First-principles data

HSE12 predicts that orthorhombic AuAg4 in Immm, orthorhombic has a volume of 17.7 Å³ per atom.
rigid-ion Morse (force field) gives Ti2SiGeO8 in Pmma a volume of 9.7 Å³ per atom.
LDA gives tetragonal Ir2NiSn in P4/mmm, tetragonal a volume of 14.2 Å³ per atom.
r²SCAN gives tetragonal Sr4CuAuAs2 in I4mm, tetragonal a volume of 27.7 Å³ per atom.
MACE-MPA-0 (machine-learned potential) gives Ta3Ni4 in I4/mmm (+2% uniaxial strain along [100]) a volume of 14.1 Å³ per atom.
HSE06 predicts that CdZn2STe2 in C222 (+2% biaxial strain in the (001) plane) has a volume of 25.4 Å³ per atom.
LDA gives cubic Y4P3Bi in Pm-3m, cubic (under an applied pressure of 0.5 GPa) a volume of 23.5 Å³ per atom.
r²SCAN predicts that trigonal Mo3Co2NiSi3 in P3m1, trigonal (uniaxially strained by -1% along [1-100]) has a volume of 14.1 Å³ per atom.